Calculated properties

SrMgAuAg(11$\bar{2}$0) slab in R3m, thickness t = 11.7 Å by r²SCAN -> DOS within ~0.2 eV of E$_{F}$ 0.380 states/eV per atom
SrMg$_{2}$SnSi(100) slab in I4mm, thickness t = 6.9 Å by r2SCAN+D3(BJ)-ATM+SOC -> DOS within ~0.2 eV of E$_{F}$ 0.490 states/eV per atom